Calculated properties

Formula & Symmetry & Method & Frequency of the lowest Γ-point optical mode (negative values denote imaginary frequencies) [cm^-1] \\
\hline
Mg$_{3}$Hg$_{2}$O$_{5}$ & Immm, no. 71 & GGA-PBEsol & 41.83 \\